First-principles data

Task: estimate the ωB97M-V//r2SCAN+rVV10 result for AlEt3 adsorbed on amorphous SiO2 with 4.1 Si-CH3 per nm² (0.69 intact molecules per nm²) (remark: not checked against measurements; one small patch, and a learned potential made the glass; counts from the monomer, though the vapour can be largely dimers; at best metastable, as a reacted form is lower in r2SCAN+rVV10).
Answer: adsorption energy E_ads (negative = exothermic) -1.08 eV

Q: What does rev-vdW-DF2//r2SCAN+rVV10 give for NiCp2 adsorbed on fluorinated α-Al2O3(0001), with 15.3 bridging F per nm² (0.73 intact molecules per nm²) (remark: not checked against measurements)?
A: The adsorption energy E_ads (negative = exothermic) is -0.34 eV.

Q: What does ωB97M-V//r2SCAN+rVV10 give for SF4 on a Si(100)-(2×1) slab whose dimer atoms each carry one H (0.85 intact molecules per nm²) (remark: not checked against measurements; at best metastable, as a reacted form is lower in r2SCAN+rVV10)?
A: The adsorption energy E_ads (negative = exothermic) is -0.30 eV.

Q: What does r2SCAN+rVV10 give for W(CO)6 adsorbed on amorphous HfO2 with 6.7 OH per nm² (coverage 0.84 per nm², intact) (remark: not checked against measurements; one small patch, and a learned potential made the glass)?
A: The adsorption energy E_ads (negative = exothermic) is -0.76 eV.